| Crystal | Theory | Remark | Hopping rate per path in the easiest direction at 25 °C [s⁻¹] | Hopping rate per path in the easiest direction at 100 °C [s⁻¹] | Hopping rate per path in the easiest direction at 250 °C [s⁻¹] | Hopping rate per path in the easiest direction at 400 °C [s⁻¹] |
|---|---|---|---|---|---|---|
| isolated Ru adatom on a pseudomorphic Pd monolayer on Mo(110) | transition-state theory on RPBE with r²SCAN+rVV10's prefactor | not checked against measurements; the added element's arrangement is assumed | 270000 | 7.1e+06 | 2.9e+08 | 2.2e+09 |